First-principles data

At the PBEsol level, Pt3Ca2Si5 (Ibam, orthorhombic) shows a mean linear thermal expansion at 300 K in the full quasi-harmonic approximation by PBEsol of 10.7 10⁻⁶/K and a share of the other modes' expansion at 300 K that stiffening modes cancel, by PBEsol of 0.0 %.
According to PBEsol, Heusler PbPd2Ho has a mean linear thermal expansion at 300 K in the full quasi-harmonic approximation by PBEsol of 24.1 10⁻⁶/K and a share of the positive part of the expansion at 300 K that modes with a negative Grüneisen parameter cancel, by PBEsol of 0.0 %.